- Cl_Ti at the (101) twin boundary in C54 TiSi2, one solute atom per 0.80 nm², Miller indices for the setting with short a, intermediate b and long c: GGA-PBEsol (remark: not checked against measurements; the solute relaxes over 1 Å off that site) solute binding energy at the most stable site relative to a substitutional site in bulk TiSi2, negative if bound -0.34 eV